Crystal	Space group	experimental value	Method	Result
Sr3Al2O6 (tristrontium aluminate)	I4/mmm	-	DFT (r2SCAN)	CB to CB+1 separation ΔE at the CBM k-point 1.79 eV; closest approach in energy of the top valence band to the next lower band around the VBM 0.07 eV; lowest hole effective mass in any crystal direction 0.77 m₀; splitting between the spin-up and spin-down valence band maxima 0.00 eV; separation ΔE between the top valence band and the next lower band at the hole band edge 0.11 eV
ZnSiTeO6	P42nm	-	DFT (r2SCAN)	CB to CB+1 separation ΔE at the CBM k-point 1.39 eV; closest approach in energy of the top valence band to the next lower band around the VBM 0.00 eV; lowest hole effective mass in any crystal direction 1.37 m₀; highest hole effective mass in any crystal direction 3.51 m₀; splitting between the spin-up and spin-down valence band maxima 0.00 eV; separation ΔE between the top valence band and the next lower band at the hole band edge 0.41 eV
perovskite YGaO3	Pnma	-	DFT (r2SCAN)	CB to CB+1 separation ΔE at the CBM k-point 1.83 eV; closest approach in energy of the top valence band to the next lower band around the VBM 0.00 eV; lowest hole effective mass in any crystal direction 2.32 m₀; highest hole effective mass in any crystal direction 7.42 m₀; splitting between the spin-up and spin-down valence band maxima 0.00 eV; separation ΔE between the top valence band and the next lower band at the hole band edge 0.07 eV
SiC	Pnnm	SiC (phase not stated): hole mass = 1 m_e (mean value)	DFT (r2SCAN)	CB to CB+1 separation ΔE at the CBM k-point 0.83 eV; closest approach in energy of the top valence band to the next lower band around the VBM 0.00 eV; lowest hole effective mass in any crystal direction 0.79 m₀; highest hole effective mass in any crystal direction 1.87 m₀; splitting between the spin-up and spin-down valence band maxima 0.00 eV; separation ΔE between the top valence band and the next lower band at the hole band edge 0.00 eV
AlAsO4 (aluminum arsenate)	P2_1/c	-	r2SCAN+rVV10	CB to CB+1 separation ΔE at the CBM k-point 2.78 eV; closest approach in energy of the top valence band to the next lower band around the VBM 0.54 eV; lowest hole effective mass in any crystal direction 1.14 m₀; highest hole effective mass in any crystal direction 1.96 m₀; splitting between the spin-up and spin-down valence band maxima 0.00 eV; separation ΔE between the top valence band and the next lower band at the hole band edge 0.63 eV
Cd(OH)Cl (cadmium hydroxychloride)	R3m	-	r2SCAN+rVV10	CB to CB+1 separation ΔE at the CBM k-point 3.99 eV; closest approach in energy of the top valence band to the next lower band around the VBM 0.00 eV; lowest hole effective mass in any crystal direction 2.55 m₀; highest hole effective mass in any crystal direction 3.56 m₀; splitting between the spin-up and spin-down valence band maxima 0.00 eV; separation ΔE between the top valence band and the next lower band at the hole band edge 0.00 eV
ZnSeO4 (zinc selenate)	Pnma	-	r2SCAN+rVV10	CB to CB+1 separation ΔE at the CBM k-point 1.81 eV; closest approach in energy of the top valence band to the next lower band around the VBM 0.00 eV; lowest hole effective mass in any crystal direction 2.53 m₀; highest hole effective mass in any crystal direction 3.52 m₀; splitting between the spin-up and spin-down valence band maxima 0.00 eV; separation ΔE between the top valence band and the next lower band at the hole band edge 0.33 eV
Pb3Zr2TiO9 (lead zirconium titanium oxide)	P3m1	-	r2SCAN+rVV10	CB to CB+1 separation ΔE at the CBM k-point 0.00 eV; closest approach in energy of the top valence band to the next lower band around the VBM 0.42 eV; lowest hole effective mass in any crystal direction 0.72 m₀; highest hole effective mass in any crystal direction 0.88 m₀; splitting between the spin-up and spin-down valence band maxima 0.00 eV; separation ΔE between the top valence band and the next lower band at the hole band edge 0.72 eV
Al2Ge2TeO10	P4_2/mnm	-	r2SCAN+rVV10	CB to CB+1 separation ΔE at the CBM k-point 0.72 eV; closest approach in energy of the top valence band to the next lower band around the VBM 0.00 eV; lowest hole effective mass in any crystal direction 1.34 m₀; highest hole effective mass in any crystal direction 2.14 m₀; splitting between the spin-up and spin-down valence band maxima 0.00 eV; separation ΔE between the top valence band and the next lower band at the hole band edge 0.25 eV
Sb2SiO5	Cmc2_1	-	DFT (r2SCAN)	CB to CB+1 separation ΔE at the CBM k-point 0.36 eV; closest approach in energy of the top valence band to the next lower band around the VBM 0.13 eV; lowest hole effective mass in any crystal direction 2.39 m₀; highest hole effective mass in any crystal direction 10.03 m₀; splitting between the spin-up and spin-down valence band maxima 0.00 eV; separation ΔE between the top valence band and the next lower band at the hole band edge 0.30 eV
KNaSrTeI2	Ibam	-	r2SCAN+rVV10	CB to CB+1 separation ΔE at the CBM k-point 0.17 eV; closest approach in energy of the top valence band to the next lower band around the VBM 0.08 eV; lowest hole effective mass in any crystal direction 0.38 m₀; splitting between the spin-up and spin-down valence band maxima 0.00 eV; separation ΔE between the top valence band and the next lower band at the hole band edge 0.15 eV
ordered Ge0.5Si0.5O2	P3_121	-	r2SCAN+rVV10	CB to CB+1 separation ΔE at the CBM k-point 1.83 eV; closest approach in energy of the top valence band to the next lower band around the VBM 0.00 eV; lowest hole effective mass in any crystal direction 4.35 m₀; highest hole effective mass in any crystal direction 17.16 m₀; splitting between the spin-up and spin-down valence band maxima 0.00 eV; separation ΔE between the top valence band and the next lower band at the hole band edge 0.24 eV
Ba2PbMoO6 (barium lead molybdenum oxide)	P2_1/c	-	r2SCAN+rVV10	CB to CB+1 separation ΔE at the CBM k-point 0.12 eV; closest approach in energy of the top valence band to the next lower band around the VBM 0.00 eV; lowest hole effective mass in any crystal direction 0.36 m₀; highest hole effective mass in any crystal direction 0.54 m₀; splitting between the spin-up and spin-down valence band maxima 0.00 eV; separation ΔE between the top valence band and the next lower band at the hole band edge 0.00 eV
strontium carbide-I	-	-	DFT (r2SCAN)	CB to CB+1 separation ΔE at the CBM k-point 4.57 eV; closest approach in energy of the top valence band to the next lower band around the VBM 1.01 eV; lowest hole effective mass in any crystal direction 2.23 m₀; highest hole effective mass in any crystal direction 3.82 m₀; splitting between the spin-up and spin-down valence band maxima 0.00 eV; separation ΔE between the top valence band and the next lower band at the hole band edge 1.16 eV
Sn3(SO4)2(SeO4)4	P-1	-	r2SCAN+rVV10	CB to CB+1 separation ΔE at the CBM k-point 1.63 eV; closest approach in energy of the top valence band to the next lower band around the VBM 0.01 eV; lowest hole effective mass in any crystal direction 6.72 m₀; highest hole effective mass in any crystal direction 26.55 m₀; splitting between the spin-up and spin-down valence band maxima 0.00 eV; separation ΔE between the top valence band and the next lower band at the hole band edge 0.13 eV
BeGeTeO6	P4_2nm	-	r2SCAN+rVV10	CB to CB+1 separation ΔE at the CBM k-point 1.52 eV; closest approach in energy of the top valence band to the next lower band around the VBM 0.52 eV; lowest hole effective mass in any crystal direction 1.17 m₀; highest hole effective mass in any crystal direction 1.82 m₀; splitting between the spin-up and spin-down valence band maxima 0.00 eV; separation ΔE between the top valence band and the next lower band at the hole band edge 0.86 eV
BiTiSbO6	P312	-	r2SCAN+rVV10	CB to CB+1 separation ΔE at the CBM k-point 0.69 eV; closest approach in energy of the top valence band to the next lower band around the VBM 1.25 eV; lowest hole effective mass in any crystal direction 0.53 m₀; highest hole effective mass in any crystal direction 0.79 m₀; splitting between the spin-up and spin-down valence band maxima 0.00 eV; separation ΔE between the top valence band and the next lower band at the hole band edge 1.34 eV
Cs2AgYF6	Fm-3m	-	r2SCAN+rVV10	CB to CB+1 separation ΔE at the CBM k-point 2.16 eV; closest approach in energy of the top valence band to the next lower band around the VBM 0.00 eV; lowest hole effective mass in any crystal direction 4.27 m₀; highest hole effective mass in any crystal direction 4.27 m₀; splitting between the spin-up and spin-down valence band maxima 0.00 eV; separation ΔE between the top valence band and the next lower band at the hole band edge 0.00 eV
GaCl2F	P6_3/m	-	DFT (r2SCAN)	CB to CB+1 separation ΔE at the CBM k-point 0.68 eV; closest approach in energy of the top valence band to the next lower band around the VBM 0.00 eV; lowest hole effective mass in any crystal direction 10.01 m₀; highest hole effective mass in any crystal direction 19.36 m₀; splitting between the spin-up and spin-down valence band maxima 0.00 eV; separation ΔE between the top valence band and the next lower band at the hole band edge 0.00 eV
BaB2Se6	Cmce	-	r2SCAN+rVV10	CB to CB+1 separation ΔE at the CBM k-point 0.42 eV; closest approach in energy of the top valence band to the next lower band around the VBM 0.35 eV; lowest hole effective mass in any crystal direction 0.43 m₀; highest hole effective mass in any crystal direction 1.30 m₀; splitting between the spin-up and spin-down valence band maxima 0.00 eV; separation ΔE between the top valence band and the next lower band at the hole band edge 0.44 eV
NaLu2AgO4 (sodium lutetium silver oxide)	P-3m1	-	r2SCAN+rVV10	CB to CB+1 separation ΔE at the CBM k-point 2.05 eV; closest approach in energy of the top valence band to the next lower band around the VBM 0.55 eV; lowest hole effective mass in any crystal direction 2.07 m₀; highest hole effective mass in any crystal direction 29.33 m₀; splitting between the spin-up and spin-down valence band maxima 0.00 eV; separation ΔE between the top valence band and the next lower band at the hole band edge 0.84 eV
CsTbMgTe3 (cesium terbium magnesium telluride)	Cmcm	-	r2SCAN+rVV10	CB to CB+1 separation ΔE at the CBM k-point 0.42 eV; closest approach in energy of the top valence band to the next lower band around the VBM 0.03 eV; lowest hole effective mass in any crystal direction 0.24 m₀; highest hole effective mass in any crystal direction 2.65 m₀; splitting between the spin-up and spin-down valence band maxima 0.00 eV; separation ΔE between the top valence band and the next lower band at the hole band edge 0.10 eV
Mg15ZnS16	P-42m	-	DFT (r2SCAN)	CB to CB+1 separation ΔE at the CBM k-point 0.25 eV; closest approach in energy of the top valence band to the next lower band around the VBM 0.00 eV; lowest hole effective mass in any crystal direction 1.75 m₀; highest hole effective mass in any crystal direction 1.92 m₀; splitting between the spin-up and spin-down valence band maxima 0.00 eV; separation ΔE between the top valence band and the next lower band at the hole band edge 0.00 eV
thortveitite-type indium germanate	-	-	r2SCAN+rVV10	CB to CB+1 separation ΔE at the CBM k-point 4.64 eV; closest approach in energy of the top valence band to the next lower band around the VBM 0.02 eV; lowest hole effective mass in any crystal direction 1.57 m₀; highest hole effective mass in any crystal direction 6.09 m₀; splitting between the spin-up and spin-down valence band maxima 0.00 eV; separation ΔE between the top valence band and the next lower band at the hole band edge 0.37 eV
sodalite-type tetracalcium trialuminate	-	-	a calculation of effective masses (r2SCAN on HSE06's structure, without spin-orbit coupling)	CB to CB+1 separation ΔE at the CBM k-point 2.39 eV; closest approach in energy of the top valence band to the next lower band around the VBM 0.00 eV; splitting between the spin-up and spin-down valence band maxima 0.00 eV; separation ΔE between the top valence band and the next lower band at the hole band edge 0.00 eV
HoAsO4 (holmium arsenate)	I4_1/amd	-	r2SCAN+rVV10	CB to CB+1 separation ΔE at the CBM k-point 2.11 eV; closest approach in energy of the top valence band to the next lower band around the VBM 0.00 eV; lowest hole effective mass in any crystal direction 2.39 m₀; highest hole effective mass in any crystal direction 5.66 m₀; splitting between the spin-up and spin-down valence band maxima 0.00 eV; separation ΔE between the top valence band and the next lower band at the hole band edge 0.32 eV
Cs2PrTe2Br	P-3m1	-	r2SCAN+rVV10	CB to CB+1 separation ΔE at the CBM k-point 1.82 eV; closest approach in energy of the top valence band to the next lower band around the VBM 0.00 eV; lowest hole effective mass in any crystal direction 0.49 m₀; splitting between the spin-up and spin-down valence band maxima 0.00 eV; separation ΔE between the top valence band and the next lower band at the hole band edge 0.00 eV
LiSbO3 (lithium antimonate)	R3c	-	r2SCAN+rVV10	CB to CB+1 separation ΔE at the CBM k-point 4.72 eV; closest approach in energy of the top valence band to the next lower band around the VBM 0.00 eV; lowest hole effective mass in any crystal direction 2.47 m₀; highest hole effective mass in any crystal direction 2.96 m₀; splitting between the spin-up and spin-down valence band maxima 0.00 eV; separation ΔE between the top valence band and the next lower band at the hole band edge 0.19 eV
zircon-type holmium orthovanadate	-	-	r2SCAN+rVV10	CB to CB+1 separation ΔE at the CBM k-point 0.71 eV; closest approach in energy of the top valence band to the next lower band around the VBM 0.06 eV; lowest hole effective mass in any crystal direction 3.43 m₀; highest hole effective mass in any crystal direction 6.66 m₀; splitting between the spin-up and spin-down valence band maxima 0.00 eV; separation ΔE between the top valence band and the next lower band at the hole band edge 0.37 eV
GaCl3 (gallium trichloride)	C2/m	-	DFT (r2SCAN)	CB to CB+1 separation ΔE at the CBM k-point 0.30 eV; closest approach in energy of the top valence band to the next lower band around the VBM 0.00 eV; lowest hole effective mass in any crystal direction 2.90 m₀; highest hole effective mass in any crystal direction 11.15 m₀; splitting between the spin-up and spin-down valence band maxima 0.00 eV; separation ΔE between the top valence band and the next lower band at the hole band edge 0.10 eV
LiCuAl2S4	P21	-	DFT (r2SCAN)	CB to CB+1 separation ΔE at the CBM k-point 0.20 eV; closest approach in energy of the top valence band to the next lower band around the VBM 0.06 eV; lowest hole effective mass in any crystal direction 1.38 m₀; highest hole effective mass in any crystal direction 12.74 m₀; splitting between the spin-up and spin-down valence band maxima 0.00 eV; separation ΔE between the top valence band and the next lower band at the hole band edge 0.20 eV
InBrCl2	Cccm	-	r2SCAN+rVV10	CB to CB+1 separation ΔE at the CBM k-point 0.36 eV; closest approach in energy of the top valence band to the next lower band around the VBM 0.00 eV; lowest hole effective mass in any crystal direction 0.72 m₀; highest hole effective mass in any crystal direction 7.66 m₀; splitting between the spin-up and spin-down valence band maxima 0.00 eV; separation ΔE between the top valence band and the next lower band at the hole band edge 0.11 eV